Computed values

Crystal & System & Theory & Remark & Result \\
\hline
interstitial H near the interface of Al2O3 on In-terminated InP(001) & 4.4 Å into the amorphous Al2O3 from interface 1, the upper cation-terminated (001) face of InP against Al2O3, bonded to 1 O at charge +1, bonded to 2 Al at charge -1 & HSE06 & one site in one model; a metastable level; this method missed its lab check & transition level above valence band of InP (0/-1) 0.60 eV; transition level below conduction band of InP (0/-1) 0.72 eV; transition level above valence band of amorphous Al2O3 (0/-1) 2.12 eV; transition level below conduction band of amorphous Al2O3 (0/-1) 3.32 eV \\
As-vacancy defect near the interface of pseudomorphically strained In₀.₅Ga₀.₅As on InP(001) & depth in In₀.₅Ga₀.₅As = 3.7 Å relative to interface 1, first-shell neighbours 2×Ga, 2×In & HSE06 & one site in one model; one charge is only metastable; not converged with the cell's size; this method missed its lab check & transition level above valence band of InP (0/-1) 1.14 eV; transition level below conduction band of InP (0/-1) 0.18 eV; transition level above valence band of In0.5Ga0.5As (-1/-2) 1.18 eV; transition level below conduction band of In0.5Ga0.5As (-1/-2) -0.66 eV; transition level above valence band of InP (-1/-2) 1.64 eV; transition level below conduction band of InP (-1/-2) -0.32 eV \\